1. amorphous SiO$_{2}$ with 4.1 OH groups/nm², C atom (in C3H7Cl2Si; bonded to 3 H and C) of the adsorbed product of the step O-H* + Si(nPr)Cl3 → O-Si(nPr)Cl2* + HCl, coverage 0.69 per nm²: r2SCAN on r2SCAN+rVV10 geometries (remark: one small patch, and a learned potential made the glass; the surface is metastable, as it has a lower form; the product may have lower forms) Bader charge of C (ground state) 0.04 e, Bader charge of C (with the core hole, counting its charge) -1.08 e, adsorbate's gain of Bader electrons with the core hole (which overstates the charge transfer) 0.04
2. (2×2)-O_fcc/Ir(111) at θ_O = 0.25, C atom (bonded to 2 F and C, and to Ir of the surface) of intact adsorbed hexafluorobutadiene, coverage 0.98 per nm²: r2SCAN on r2SCAN+rVV10 geometries (remark: at best metastable, as a reacted form is lower; a bond of the surface opens) Bader charge of C (ground state) 1.17 e, Bader charge of C (with the core hole, counting its charge) 0.33 e, adsorbate's gain of Bader electrons with the core hole (which overstates the charge transfer) 0.87
3. clean NiSi(010) (Pnma setting, b the shortest axis), C atom (bonded to 3 H and Pt; C-Pt 2.11 Å) of intact adsorbed Pt(MeCp)Me3, coverage 0.89 per nm²: r2SCAN on r2SCAN+rVV10 geometries (remark: the thin slab distorts; the surface is metastable, as it has a lower form; partly dissociated, with a bond stretched by over 18%; at best metastable, as a reacted form is lower; a charge-transfer final state, so the main line may lie higher) Bader charge of C (with the core hole, counting its charge) -1.08 e, adsorbate's gain of Bader electrons with the core hole (which overstates the charge transfer) 0.88
4. uncovered, distorted (100) face of TaN in its cubic phase, C atom (bonded to 3 H and Si) of intact adsorbed SiMe2(NMe2)2, coverage 0.65 per nm²: r2SCAN on r2SCAN+rVV10 geometries (remark: the thin slab distorts; the surface is metastable, as it has a lower form; partly dissociated, with a bond stretched by over 18%; the hole is probably overscreened in this small cell) Bader charge of C (with the core hole, counting its charge) -1.40 e, adsorbate's gain of Bader electrons with the core hole (which overstates the charge transfer) 0.57
5. bare hexagonal La2O3(0001), C atom (in C2H6N; bonded to 3 H and N, and to La of the surface; C-N 1.45 Å, C-surface La 3.11 Å) of the adsorbed product of the step Hf(NMe2)4 → Hf(NMe2)3* + NMe2*, coverage 0.83 per nm²: r2SCAN on r2SCAN+rVV10 geometries (remark: the product may have lower forms) Bader charge of C (ground state) 0.35 e
6. gaseous tert-butylhydrazine (tBuNHNH2), C atom (bonded to N and 3 C), isolated molecule: r2SCAN on r2SCAN+rVV10 geometries Bader charge of C (ground state) 0.43 e, Bader charge of C (with the core hole, counting its charge) -0.71 e
7. unpassivated silicon (100) in the p(2×2) tilted-dimer structure, C atom (bonded to H and 2 C) of intact adsorbed acetylacetone (enol), coverage 0.85 per nm²: r2SCAN on r2SCAN+rVV10 geometries (remark: at best metastable, as a reacted form is lower) Bader charge of C (ground state) 0.13 e, Bader charge of C (with the core hole, counting its charge) -1.22 e, adsorbate's gain of Bader electrons with the core hole (which overstates the charge transfer) 0.26
8. clean Mo(110), C atom (in C4H10Ga; bonded to 2 H, C and Ga, and to Mo of the surface) of reacted GaEt3 (split into C4H10Ga (on Mo) and C2H5 (on Mo)), coverage 0.89 per nm²: r2SCAN on r2SCAN+rVV10 geometries (remark: other products may be lower) Bader charge of C (ground state) -0.39 e, Bader charge of C (with the core hole, counting its charge) -1.19 e, adsorbate's gain of Bader electrons with the core hole (which overstates the charge transfer) 0.70
9. clean β-Si$_{3}$N$_{4}$(0001) surface, C atom (bonded to 3 H and N; one of 8 alike) of intact adsorbed Hf(NMe2)4, coverage 0.67 per nm²: r2SCAN on r2SCAN+rVV10 geometries (remark: the surface is metastable, as it has a lower form; partly dissociated, with a bond stretched by over 18%) Bader charge of C (ground state) 0.40 e, Bader charge of C (with the core hole, counting its charge) -0.73 e, adsorbate's gain of Bader electrons with the core hole (which overstates the charge transfer) 0.21, range of the initial-state C 1s shifts over the like atoms (highest less lowest) 0.64 eV
10. 4H-silicon carbide, pair made of a substitutional B impurity at the Si site and the F interstitial, 4H polytype, charge 0, on the Si site with 4 C at 1.89 to 1.90 Å: DFT-r2SCAN Bader charge of C (one atom 1.8 Å from the defect's centre) -2.55 e, Bader charge of C (one atom 1.9 Å from the defect's centre) -2.61 e, Bader charge of C (one atom 2.0 Å from the defect's centre) -2.61 e, Bader charge of C (one atom 2.2 Å from the defect's centre) -1.52 e, Bader charge of Si (one atom 2.8 Å from the defect's centre) 2.69 e, Bader charge of Si (one atom 2.9 Å from the defect's centre) 2.69 e
11. clean Ru(0001), C atom (bonded to 3 H and N; one of 3 alike) of intact adsorbed NMe3, coverage 0.99 per nm²: r2SCAN on r2SCAN+rVV10 geometries Bader charge of C (ground state) 0.26 e, Bader charge of C (with the core hole, counting its charge) -0.80 e, adsorbate's gain of Bader electrons with the core hole (which overstates the charge transfer) 0.40
12. Si$_{0.5}$Ge$_{0.5}$(100)-2×1 with 1 ML of H (one on every dimer atom), C atom (in CH3In; bonded to 3 H and In) of reacted InMe3 (split into CH3In (on Ge) and 2 × CH3 (on Si)), coverage 0.82 per nm²: r2SCAN on r2SCAN+rVV10 geometries (remark: one random arrangement of the alloy; other products may be lower) Bader charge of C (ground state) -0.36 e, Bader charge of C (with the core hole, counting its charge) -1.19 e, adsorbate's gain of Bader electrons with the core hole (which overstates the charge transfer) 0.52